We ran DFT (PBEsol) on an Ag_Hg center (site 2 of 5) in CdHg5Te6 (space group P1) (1 of 10 replaced) and found that its ΔE_sub is 0.5 eV.